Crystal, Case, Functional, Remark, hop length [Å], Largest net host-atom displacement for the hop across the barrier [Å], "Migration energy E_m for that individual jump from its shallower side, computed with coarser settings [eV]", ΔE‡ for that one hop from the deeper to the shallower site (coarser settings) [eV]
amorphous Zr2Al2O7, "one Ne atom, at one cell's bottleneck, in a ring of 4 Al, 1 Zr and 5 O atoms, centred 0.91 Å from the nearest atom of the undisturbed glass, closest contact Ne to O 2.24 Å", r²SCAN+rVV10, a learned potential made the glass; bonds of the glass change, 3.9, 1.4, 0.37, 2.13